DFT results

Calculations on tetragonal ordered YSc2.5Ga0.5N4 (P4/mmm, No. 123) (+1% (001) biaxial strain) with DFT (PBEsol) (remark: doubtful: the gap is so narrow that the bands may be crossed or inverted) yield a theoretical minimum direct energy gap of 0.051 eV.
Calculations on trigonal MgAl2SnO6 (P-3m1, No. 164) (-3% (0001) biaxial strain) with HSE06 hybrid DFT yield a theoretical minimum direct energy gap of 1.590 eV.